First-principles data

- NpSbSe in P4/nmm, neutral Sb interstitial, 24-atom cell: r2SCAN density of states within about 0.4 eV of the Fermi level 0.577 states/eV per atom, spin polarisation near the Fermi level 61.57 %, net spin moment of the cell 30.34 μB, largest spin moment on one atom 3.867 μB
- Pd2AgSb in Fm-3m, (110) surface, 4.6 Å film: HSE06 work function 4.4 eV
- titanium niobium vanadium nitride Ti3Nb2VN6 in Pmm2, tungsten-for-niobium substitution (site 1 of 2), on 1 of 8 sublattice sites: HSE03 net spin moment of the cell 6.558 μB, largest spin moment on one atom 1.826 μB
- PrRu4P12 in Im-3, neutral P-on-Ru antisite, 34-atom cell, from the pure elements: SevenNet-0 (machine-learned potential) defect formation energy 2.5 eV